Calculated properties

crystal  space group  system  functional  remark  specific surface energy [J m-2]
IrMoZrHf  No. 216  (110) surface plane, film thickness 11.5 Å  hybrid DFT (HSE06)  doubtful: it includes the strain energy of another functional's geometry  2.52